Simulation summary

According to r2SCAN meta-GGA, Cs2Na2PoTe (space group Imma) has a hole mass (harmonic mean over directions) of 0.911 m_e, a highest zone-centre vibration of the computed cell of 174.0 cm⁻¹ and an energy of mixing from CsNaPo and CsNaTe in the P4/nmm structure of 1.478 meV/atom. At the WC level, CsKS (cesium potassium sulfide) (space group P4/nmm, #129) shows a hole mass (harmonic mean over directions) of 1.634 m_e.